CaGd$_2$H$_6$ (I4/mmm)
functional: r2SCAN
maximum magnetic moment on an individual atom: 6.94 μB
volume magnetization μ$_{0M}$: 1.53 T
unsigned degree of spin polarisation at E$_F$: 18 %
magnetic energy difference ΔE = E$_{other}$ − E$_{FM}$ (lowest-energy other order): 2 meV per magnetic atom